DFT results

- 4H-SiC in P63mc, Al on Si's site next to Sc on Si's site, 4H polytype, charge -1, spin 1/2, on the hexagonal site of Si and the quasi-cubic site of Si, about Cs symmetry, nucleus: Al with 4 C at 1.95 to 1.99 Å, part of the defect, 1.99 Å from the atom with the most spin: PBEsol on HSE06 geometries (remark: the isotropic part lacks core polarization) ²⁷Al Fermi contact coupling A_iso -16.0 MHz, ²⁷Al anisotropic hyperfine constant b (A∥ = a + 2b) 1.82 MHz
- gaseous Ni(Me-amd)2⁻, doublet, anion of: bis(N,N'-dimethylacetamidinato)nickel: ωB97X-D3(BJ) ZPVE 7.050 eV
- amorphous ZnSnO3, reaction Zn-O + HF → Zn-F + H-O of one molecule with one Zn-O bond, at one 2 Å bond picked for a low transition state and for a low product, with the attacked Zn bonded to 4 O, and the leaving O to 1 Zn and 2 Sn at angles of 102° and 117° to the bond: rev-vdW-DF2 on r2SCAN+rVV10 geometries (remark: the same calculation in r2SCAN+rVV10 missed its lab check on reaction energies; a learned potential made the glass; other bonds change too; the search is unsure in glasses with a metal; the molecule falls apart with no barrier; the attacked bond doesn't fully break; includes a lasting rearrangement of the glass) ΔEr with respect to the isolated gas molecule and the empty glass host (exothermic if < 0) -1.21 eV
- manganese-containing Σ = 3 (112)[1-10] symmetrical tilt boundary in face-centred cubic Cu, on Cu sites, solute coverage 6.39 atoms/nm²: PBEsol + Landauer transport (remark: the same calculation in r2SCAN missed its lab check on pure metals' clean boundaries; what a magnetic solute adds depends strongly on the functional; may not be converged) ΔγGB (specific resistance change from the clean GB) 0.236 fΩ m², Sharvin-corrected specific resistance 0.341 fΩ m², electron reflection coefficient R (mean) 27.8 %, G/A (Landauer) 0.8154 ×10¹⁵ S/m²
- zero-bias MIM junction of FE ZrO2(111) (Pca2_1) with Re(0001) on both sides, 6-cation-plane film, Re (hcp) strained to match, abrupt contacts, single-domain state, P vs. cubic fluorite: r2SCAN+rVV10 (remark: not checked against measurements) out-of-plane polarization at the film center normalized to the bulk value 94 %
- Ir(CH2CHCH2)(CO)3 on H-precovered Ir(211) (5.5 H/nm²), periodic surface cell of 1.82 square nanometres: rev-vdW-DF2 (remark: an adsorbed state may be short-lived; it may split as it lands) minimum Ir-Ir bond length between adsorbate and surface 2.65 Å, shortest C–Ir bond length between adsorbate and surface 1.97 Å, maximum C-C bond length within the adsorbate 1.49 Å
- surface reaction SiHCl3* → SiCl3* + H* on the (110) face of CsCl-type RuSi with mixed Ru–Si termination and 6.2 preadsorbed CO per nm², periodic surface cell of 0.97 square nanometres: RPBE//rev-vdW-DF2 (remark: the clean surface's value is doubtful; DFT didn't follow the whole path) ΔETS relative to the clean surface (gas-phase reference for both) 0.92 eV
- reaction Ru(CH2CHCH2)2(cod)* → Ru(CH2CHCH2)2* + cod* on Ru(0001) precovered with 1.9 CH2CHCH2 per nm², 1.59 nm² cell, cod: 1,5-cyclooctadiene: harmonic transition-state theory on RPBE//rev-vdW-DF2 (remark: DFT didn't follow the whole path; the saddle is mainly another motion than the bond's breaking; may be too fast, as any rise to the separated fragments isn't counted; the reactant is unbound in this method, so this means little) log10 kf(200 °C) in s⁻¹ -11.5, log10 kf(300 °C) in s⁻¹ -6.9, log10 kf(400 °C) in s⁻¹ -3.6
- reaction Sc(acac)3* → Sc(acac)2* + acac* on Al/Sc-terminated Al3Sc(111) precovered with 1.5 acac per nm², 2.03 nm² cell, acac: acetylacetonate: harmonic transition-state theory on RPBE//rev-vdW-DF2 (remark: the saddle has no imaginary mode on a rigid slab; DFT didn't follow the whole path; may be too fast, as any rise to the separated fragments isn't counted; the reactant is unbound in this method, so this means little) log10 kf(200 °C) in s⁻¹ 7.5, log10 kf(300 °C) in s⁻¹ 8.5, log10 kf(400 °C) in s⁻¹ 9.1
- bixbyite Y2O3, Hf(Y)-Ge(Y) associate, charge -1, spin 1/2, on the Y site with 6 O at a mean 2.28 Å and the Y site with 6 O at a mean 2.28 Å, about C1 symmetry, nucleus: O with 3 Y at 2.14 to 2.21 Å, 3.39 Å from the atom with the most spin: r2SCAN on HSE06 geometries (remark: in a test radical the isotropic part was over 25% off the all-electron value) ¹⁷O isotropic hyperfine coupling constant -13.9 MHz, ¹⁷O anisotropic HFCC A_aniso (A∥ = A_iso + 2A_aniso) -2.32 MHz
- cubic ordered Mg0.75Cd0.25Te in P-43m, point defect In(Mg), ordered phase of the alloy: DD-RSH-CAM (remark: this method missed its lab check) maximum stable charge state 1 e, lower end of the stable charge-state range -1 e
- α-cristobalite SiO2(101) with 4.9 single silanols per nm², band of the Mo-Cl stretch of Cl bonded to Mo (mixed with the skeletal bend at Mo bonded to Cl and three O; one mode per cell) at the reacting site after the step O-SiMe3* + MoO2Cl2 → O-MoO2Cl* + SiMe3Cl (earlier: SiMe3(NMe2) binds at O-H and loses NMe2 as HNMe2), 1.6 nm² cell: r2SCAN+rVV10 (remark: the product may have lower forms) bond length averaged over the stretching bonds 2.278 Å, Cartesian interatomic force constant along the bond 14.4 eV/Å²
- rock-salt PbSe, point defect Zr(Pb): DD-RSH-CAM + a hydrogenic model with r2SCAN's band mass (remark: spin-orbit coupling matters here, and is left out; less sure for a partly filled d or f shell; this method missed its lab check) (+2/+1) CTL above the VBM 0.54 eV, (+2/+1) CTL below the CBM 0.00 eV, (+1/0) CTL above the VBM 0.54 eV, donor ionization energy (+1/0) 0.00 eV
- gas-phase insertion reaction of SiHCl with Al(CH3)2Cl giving Al(SiHCl2)(CH3)2: PBE0-D3(BJ)//ωB97X-D3(BJ) enthalpy of reaction at 298 K -132.8 kJ mol⁻¹
- hydroxylated hexagonal La2O3(0001), with 10.0 OH per nm², etch step *La + *OH + HCl(g) → *La-Cl + H2O(g) (HCl turning OH into H2O), lateral cell size: 1.20 nm²: rev-vdW-DF2//r2SCAN+rVV10 (remark: not checked against measurements; includes a rearrangement after desorption; the surface has many forms, and lower ones may exist; the surface is metastable, as it has a lower form) desorption energy E_des of the volatile product 0.31 eV
- beta-Ga2O3 in C2/m, point defect As(Ga), on Ga bonded to 6 O at 2.00 Å on average, magnetization 1 μB per cell at charge +1 and 0 μB per cell at charge 0, not the lowest-energy form at charge +1: HISS (remark: one charge is never the lowest (negative U); such values missed their lab check) ΔE_rel at q = +1, initial geometry q = 0 1.46 eV, S (q = +1, from the q = 0 geometry) 35, effective phonon energy at charge +1, +1/0 configuration coordinate 37 meV, ΔE_rel at q = 0, initial geometry q = +1 1.51 eV, S (q = 0, from the q = +1 geometry) 42, effective phonon energy at charge 0, +1/0 configuration coordinate 32 meV
- one Hf atom replacing one Al atom 2.9 Å under the Al-terminated (100) face of NiAl: RPBE on rescaled rev-vdW-DF2 geometries (remark: the same calculation in rev-vdW-DF2 missed its lab check on pure metals; the clean slab may be magnetic) Hf_Al defect formation energy with chemical potentials from solid Hf and solid Al 0.62 eV
- hydroxylated monoclinic ZrO2(001) with 7.5×10¹⁴ bridging OH/cm², after adsorbing 5.6×10¹⁴ HF/cm², reaction HF(g) → HF(surface, split or whole), in-plane supercell area: 1.07 nm2: rev-vdW-DF2//r2SCAN+rVV10 (remark: not checked against measurements; a lower structure may exist; a rebuilt layer, which a real surface needn't reach) mean energy of reaction for building up this coverage from zero -1.34 eV, mean reaction energy between 3.7 nm⁻² and this coverage -1.39 eV
- ordered Hf0.5Zr0.5O2 in Pc, W(Hf)-Al(Hf) associate, polar orthorhombic phase, Hf and Zr in alternate (001) planes, charge +1, atom: W with 7 O at 1.84 to 2.24 Å, part of the defect: HSE06 ΔSCF on r2SCAN geometries (remark: such values missed their lab check, which had only other elements) W 4f XPS chemical shift vs. W on the Hf site (q = +2) -0.34 eV
- gas-phase protolysis PtH(CH3)2Cp + H2 → PtH2(CH3)Cp + CH4: ωB97X-D3(BJ) activation entropy ΔS‡ at 298 K and 1 bar for the singlet pathway from isolated reactants -119.3 J/(mol K), ΔE_ZPE (singlet TS minus separated reactants) 9.2 kJ mol⁻¹
- the aqueous cleavage of the Ge-Si bond of GeH3-SiH3 (a cluster model of SiGe) by F⁻ with NH4⁺, 3 further explicit waters, etchant at 1 mol/L, its parts already together, direct path with no adduct: r2SCAN-D4/SMD//B3LYP-D4 (remark: this method missed its lab check; in ωB97M-V/SMD it lies below a neighboring minimum, so is no barrier from that side) TS3 free energy referenced to the free reactants (H transfer, 25 °C) 149.9 kJ mol⁻¹
- amorphous In-Ga-Zn-O (In:Ga:Zn = 1:4:1), O atom (neighbours Ga at 1.83 Å (which has 4 O), Ga at 1.86 Å (3 O), In at 2.21 Å (6 O); 2.3 Å from the defect) at an O vacancy (charge 0; the missing O was bonded to 3 Ga; nearest metals Ga at 1.6 Å, Ga at 1.7 Å, Ga at 2.4 Å, Ga at 2.8 Å and Ga at 3.2 Å), 1 eV smearing, energy calibration from the experimental ZnO peak position: r2SCAN with half a core hole (remark: such values missed their lab check; a learned potential made the glass) E_onset (O K-edge, σ = 0.25 Mb) 532.05 eV, center of gravity of the O K-edge absorption from 528 to 548 eV 538.77 eV, 1st peak energy in O K-XANES (of 3 peaks) 535.4 eV, O K-edge XAS peak position (peak 2 of 3) 539.1 eV, E_peak (O K-edge absorption, peak 3 of 3) 542.9 eV
- Ir in place of one Rh atom 3.3 Å below the Si-terminated MnP-type RhSi(011) surface, axes b < a < c: rev-vdW-DF2 (remark: this method missed its lab check on pure metals) Ir_Rh defect formation energy with chemical potentials from solid Ir and solid Rh 0.27 eV
- single interstitial Pd atom in a-W2C, relaxation started from the biggest holes in the network, averaged over sites: r²SCAN (remark: not checked against measurements; a learned potential made the glass; the glass settled further at some sites; an estimate, as the glass settled further at some sites) solution energy with bulk palladium as the reference state 0.88 eV